| Compound | Space group | System | Theory | Remark | Result |
|---|---|---|---|---|---|
| W3Ag | Immm | - | r2SCAN | - | electron-phonon resistivity at 300 K 29.4 μΩ·cm |
| Mg6ZnS2Se5 | R3m | - | PBE0 | - | computed band gap 3.74 eV |
| SnTi2S5Se | Cm | - | LDA | doubtful: it includes the strain energy of another functional's geometry | formation energy per atom -1.04 eV atom⁻¹ |
| Y4NbV3Si4 | I-42m | - | SevenNet-l3i5 (machine-learned potential) | - | polycrystalline shear modulus in the Voigt-Reuss-Hill approximation 31.66 GPa; polycrystalline Young's modulus (Hill) 84.38 GPa; elastic constant C11 156.7 GPa; elastic constant C12 34.50 GPa; elastic constant C13 61.11 GPa; elastic constant C33 130.1 GPa |
| LiCuInAlTe4 | I-4 | +1% uniaxial strain along [110] | r2SCAN | - | unit cell dimension c 12.44 Å; theoretical density 4.972 g/cm3; mean distance to the closest neighbouring atom 2.654 Å; minimum distance from Cu to its nearest neighbors 2.608 Å; distance from Cu to its farthest first-shell neighbor 2.618 Å; mean transverse normal strain -0.272 % |
| W3Mo3SnGe | R3 | - | PET-MAD-S 1.6 (machine-learned potential) | - | polycrystalline shear modulus in the Voigt-Reuss-Hill approximation 122.5 GPa; polycrystalline Young's modulus (Hill) 310.1 GPa; elastic constant C11 377.3 GPa; elastic constant C12 134.4 GPa; elastic constant C13 151.3 GPa; elastic constant C33 358.3 GPa |
| tetragonal tungsten trioxide | P4/ncc | +3% uniaxial strain along [110], other dimensions held | PBEsol | - | lowest zone-center optical phonon frequency (negative if imaginary) -284.7 cm⁻¹ |
| Sc2InAlN4 | R-3m | - | PBEsol | - | θD from elastic constants 708.0 K |
| Pb4SnS4Se | R-3m | - | PBEsol | - | polycrystalline shear modulus in the Voigt-Reuss-Hill approximation 32.53 GPa; polycrystalline Young's modulus (Hill) 82.31 GPa; elastic constant C11 99.58 GPa; elastic constant C12 30.08 GPa; elastic constant C13 45.46 GPa; elastic constant C33 84.17 GPa |
| Na2SnGeCl6 | R3 | - | r2SCAN | - | computed direct band gap 4.164 eV |
| Ir6SiGe | I-42m | +0.75% uniaxial strain along [001] | PBEsol | - | V/N 13.9 Å3/atom |
| BaGeF4 | Amm2 | - | HSE06 | - | computed band gap 5.08 eV |